- orthorhombic MoN (molybdenum mononitride) (No. 62), interstitial carbon (C_i) diffusion, in its equilibrium configuration C kicks out a host N atom and occupies its site: PBEsol on rescaled r2SCAN geometries (remark: not checked against measurements; a lower path may have been missed; reaching this path from the most stable site may cost more) migration barrier for 3D diffusion without ZPE correction 4.00 eV, activation energy for three-dimensional migration including r2SCAN zero-point energy 3.98 eV
- hexagonal V2AlC (vanadium aluminum carbide) (No. 194), interstitial oxygen (O_i) diffusion: r²SCAN (remark: not checked against measurements) migration barrier for 3D diffusion without ZPE correction 5.62 eV, 3D migration energy barrier Em with zero-point correction 5.61 eV
- tetragonal TiAl (titanium aluminide) (No. 123), interstitial bromine (Br_i) diffusion: RPBE on rescaled r2SCAN geometries (remark: not checked against measurements; run without spin, though r2SCAN would give the crystal moments) migration barrier for 3D diffusion without ZPE correction 1.61 eV, activation energy for three-dimensional migration including r2SCAN zero-point energy 1.59 eV
- cubic TiC (titanium carbide) (No. 225), interstitial oxygen (O_i) diffusion, in its equilibrium configuration O kicks out a host C atom and occupies its site: RPBE on rescaled r2SCAN geometries (remark: not checked against measurements; a lower path may have been missed) migration barrier for 3D diffusion without ZPE correction 4.16 eV, activation energy for three-dimensional migration including r2SCAN zero-point energy 4.15 eV
- orthorhombic IrSi (iridium monosilicide) (No. 62), interstitial fluorine (F_i) diffusion, in its equilibrium configuration F kicks out a host Si atom and occupies its site: r2SCAN+rVV10 on rescaled r2SCAN geometries (remark: not checked against measurements; one hop wasn't confirmed by a DFT saddle, so a barrier may be higher) migration barrier for 3D diffusion without ZPE correction 1.35 eV, activation energy for three-dimensional migration including r2SCAN zero-point energy 1.32 eV
- cubic Co (cobalt) (No. 225), interstitial helium (He_i) diffusion, spin-polarized, FM order: r2SCAN on rescaled RPBE geometries (remark: not checked against measurements; this functional tends to overestimate metals' moments) migration barrier for 3D diffusion without ZPE correction 0.03 eV, 3D diffusion barrier with RPBE zero-point correction -0.01 eV
- cubic RuAl (ruthenium aluminide) (No. 221), interstitial bromine (Br_i) diffusion: RPBE on rescaled r2SCAN geometries (remark: not checked against measurements; the small cell strains the interstitial, raising its energy; the small cell strains the saddle, raising its energy) migration barrier for 3D diffusion without ZPE correction 0.90 eV, activation energy for three-dimensional migration including r2SCAN zero-point energy 0.88 eV
- cubic Au (gold) (No. 225), interstitial chlorine (Cl_i) diffusion: r²SCAN (remark: not checked against measurements; the small cell strains the interstitial, raising its energy; the small cell strains the saddle, raising its energy; the barrier differs much at the rougher settings that chose the path) migration barrier for 3D diffusion without ZPE correction 0.34 eV, 3D migration energy barrier Em with zero-point correction 0.33 eV
- RhAl (Pm-3m), S migration by the interstitial mechanism: RPBE on rescaled r2SCAN geometries (remark: not checked against measurements; the small cell strains the interstitial, raising its energy; the small cell strains the saddle, raising its energy) migration barrier for 3D diffusion without ZPE correction 0.55 eV, activation energy for three-dimensional migration including r2SCAN zero-point energy 0.54 eV
- cubic NiSi2 (nickel disilicide) (No. 225), interstitial fluorine (F_i) diffusion: PBEsol on rescaled r2SCAN geometries (remark: not checked against measurements) migration barrier for 3D diffusion without ZPE correction 1.12 eV, activation energy for three-dimensional migration including r2SCAN zero-point energy 1.12 eV
- cubic Ir (iridium) (No. 225), interstitial argon (Ar_i) diffusion: r2SCAN+rVV10 on rescaled r2SCAN geometries (remark: not checked against measurements; the small cell strains the interstitial, raising its energy; the small cell strains the saddle, raising its energy) migration barrier for 3D diffusion without ZPE correction 1.18 eV, activation energy for three-dimensional migration including r2SCAN zero-point energy 1.15 eV
- hexagonal VSi2 (vanadium disilicide) (No. 180), interstitial phosphorus (P_i) diffusion, P kicks out Si and takes its lattice site en route: RPBE on rescaled r2SCAN geometries (remark: not checked against measurements; a lower path may have been missed) migration barrier for 3D diffusion without ZPE correction 1.26 eV, activation energy for three-dimensional migration including r2SCAN zero-point energy 1.23 eV
- tetragonal RuO2 (ruthenium dioxide) (No. 136), interstitial fluorine (F_i) diffusion: RPBE on rescaled r2SCAN geometries (remark: not checked against measurements; run without spin, though r2SCAN would give the crystal moments; an unconverged hop may be higher; a lower path may have been missed) migration barrier for 3D diffusion without ZPE correction 0.76 eV, activation energy for three-dimensional migration including r2SCAN zero-point energy 0.74 eV
- tetragonal IrO2 (iridium oxide) (No. 136), interstitial sulfur (S_i) diffusion, in its equilibrium configuration S kicks out a host O atom and occupies its site: r2SCAN+rVV10 on rescaled r2SCAN geometries (remark: not checked against measurements) migration barrier for 3D diffusion without ZPE correction 2.30 eV, activation energy for three-dimensional migration including r2SCAN zero-point energy 2.28 eV
- hexagonal Re (rhenium) (No. 194), interstitial carbon (C_i) diffusion: r2SCAN+rVV10 on rescaled r2SCAN geometries (remark: the same calculation in r2SCAN missed its lab check on diffusivities) migration barrier for 3D diffusion without ZPE correction 2.93 eV, activation energy for three-dimensional migration including r2SCAN zero-point energy 2.89 eV
- tetragonal NbAl3 (niobium trialuminide) (No. 139), interstitial sulfur (S_i) diffusion: r2SCAN+rVV10 on rescaled r2SCAN geometries (remark: not checked against measurements; reaching this path from the most stable site may cost more) migration barrier for 3D diffusion without ZPE correction 1.18 eV, activation energy for three-dimensional migration including r2SCAN zero-point energy 1.15 eV
- NbSi2 (P6222), H migration by the interstitial mechanism: PBEsol on rescaled r2SCAN geometries (remark: not checked against measurements) migration barrier for 3D diffusion without ZPE correction 0.49 eV, activation energy for three-dimensional migration including r2SCAN zero-point energy 0.48 eV
- cubic OsAl (No. 221), interstitial helium (He_i) diffusion: r²SCAN (remark: not checked against measurements) migration barrier for 3D diffusion without ZPE correction 0.67 eV, 3D migration energy barrier Em with zero-point correction 0.67 eV